PBE gives Mn3Fe3Ge2 (space group P-6m2) (uniaxial strain ∥ [0001]: -4.5%) a density of states within about 0.2 eV of the Fermi energy of 0.674 states/eV per atom, a spin polarisation of the electronic states near the Fermi level of 21.23 % and a maximum atom-resolved spin moment of 1.919 μ_B.
PBE gives LaPdInO4 (space group I4mm) (remark: doubtful) a density of states within about 0.2 eV of the Fermi energy of 0.107 states/eV per atom.
PBE predicts that MgCdZnO3 (space group Imm2) has a longest O–neighbour distance in the first coordination sphere of 2.221 Å.
PBEsol gives Ta3NbIr8 (space group P3m1) a cell volume per atom of 16 Å3/atom.
PBEsol gives InGa2P3 (space group I-4m2) (ε = -3.6% along [100], all other strain components zero) (remark: doubtful) an electron band mass of 0.35 m₀.
PBE gives NdCo4C (space group P6/mmm) a ΔH_f of -0.1 eV per atom.
PBE gives As2TaOsO8 (space group I-4) a density of states within about 0.4 eV of the Fermi energy of 0.235 states/eV per atom, a spin polarisation of the electronic states near the Fermi level of -26.98 % and a maximum atom-resolved spin moment of 0.424 μ_B.
SevenNet-0 (machine-learned potential) predicts that scandium aluminate (ScAlO3) (space group R32) (R3 ordering, 29% unlike pairs) has a Voigt–Reuss–Hill shear modulus of 87.85 GPa, an E_VRH of 229.7 GPa, a highest zone-center phonon frequency of the computed cell of 745.1 1/cm, an energy difference ΔE with respect to the R3c ordered configuration of 24.92 meV/atom, a ν_H of 0.307 and a polycrystalline longitudinal sound velocity of 9.037 km s⁻¹. Experimentally, ScAlO3 (perovskite, Pnma) has a shear modulus of 140 GPa (isotropic aggregate value) and a longitudinal speed of sound of 10.08 km/s (isotropic aggregate).
SevenNet-0+D3(BJ) (machine-learned potential) predicts that CdI2-type MgI2 (space group P-3m1) has a Voigt–Reuss–Hill shear modulus of 7.62 GPa, an E_VRH of 19.66 GPa, a C11 of 41.09 GPa, a C12 of 15.87 GPa, a C13 of 6.19 GPa and a C33 of 18.07 GPa.
SevenNet-0 (machine-learned potential) gives PtAg3 (space group Pm-3m) (remark: without LO-TO splitting) a maximum zone-center phonon frequency (no LO-TO splitting) of 168 1/cm.
LDA gives AgGaSeS (space group I212121) an electron band mass of 0.07 m₀.
PBE gives strontium selenate (SrSeO4) (space group F-43m) (using the BaSeO4 cell parameters) (remark: doubtful) a directionally averaged hole effective mass (harmonic mean) of 2.140 m₀.
r2SCAN+rVV10 predicts that NbWS4 (space group Cm) ((100) biaxial strain, ε = -1.2%) has a theoretical E_gap of 0.0 eV.
rVV10 gives InSc5N5Sb (space group P3m1) a density ρ of 4.328 g/cm^3, a mean nearest-neighbor separation of 2.172 Å, a unit-cell parameter a of 3.556 Å, a c-axis length of 18.62 Å and an average Sc-site bond length (first coordination sphere) of 2.113 Å.
LAK predicts that GaAlSb2 (space group P-4m2) has a cell volume per atom of 31 Å3/atom.
PBE0@PBE gives CaMgF4 (space group P4/mmm) a theoretical minimum direct energy gap of 9.192 eV.
PBE gives InPS4 (space group I-4) (ε = +3% along [100], all other strain components zero) an electron band mass of 0.45 m₀.
PBE+D3(BJ) predicts that W3MoS8 (space group Imm2) (shear strain of +1.5% between the [001] and [010] directions) has a mean nearest-neighbor separation of 2.404 Å, a d_min(S–first shell) of 2.398 Å and a longest S–neighbour distance in the first coordination sphere of 2.408 Å.
PBE gives PtMgPb (space group Imma) a cell volume per atom of 21 Å3/atom.
CHGNet 0.3.0 (machine-learned potential) gives 8H-silicon carbide (+1.5% (0001) biaxial strain, out-of-plane dimension fixed) a strain energy E_s of 6.725 meV/atom and a mean biaxial stress (tension positive) of 6.131 GPa.
MACE-MPA-0 (machine-learned potential) gives LaAg5 (space group P6/mmm) a cell volume per atom of 22 Å3/atom.
r2SCAN+rVV10 predicts that Si5C4Ge (space group R3m) (remark: doubtful: it includes the strain energy of another functional's geometry) has a ΔH_f of 0.5 eV per atom.
PBE gives Ga2S2Se (space group Imm2) a cell volume per atom of 24 Å3/atom.
PBEsol gives In4GaP5 (space group Imm2) a cell volume per atom of 24 Å3/atom.
r²SCAN gives GeAlAsSe (space group P4/mmm) a cell volume per atom of 20 Å3/atom.
optB88-vdW gives Fe2N (space group P-31m) a magnetic moment per atom of 0.9 μ_B/atom. When Fe2N (ζ, Pbcn) is measured, the saturation moment per atom is 0.033 μB (0 K).
r²SCAN gives η-AuSn4 (space group Ccce) a ΔH_f of 0.0 eV per atom. Experiment gives AuSn4 (η, Aea2) a formation enthalpy of -38.7 kJ/mol (273 K).
r²SCAN predicts that Zr2Ni3O8 (space group C2/c) has a maximum atom-resolved spin moment of 1.380 μ_B.
r²SCAN predicts that SrNbAsS6 (space group P312) (remark: doubtful) has a density of states within about 0.2 eV of the Fermi energy of 0.175 states/eV per atom.
PBEsol gives SrCa6Cd (space group P4/mmm) (-0.8% biaxial strain in the (001) plane) a strain along the (001) plane normal of 1.189 %.
PBE gives GaAl4PAs4 (space group R3m) a directionally averaged hole effective mass (harmonic mean) of 0.212 m₀, a Voigt–Reuss–Hill shear modulus of 41.51 GPa, an E_VRH of 103.7 GPa, a C11 of 131.9 GPa and a C12 of 41.65 GPa.
PET-OMat-S (machine-learned potential) predicts that CuGaW2O8 (space group P2) (ε = -3% along [100], all other strain components zero) has a strain energy E_s of 6.959 meV/atom and a σ (uniaxial, tension positive) of -6.725 GPa.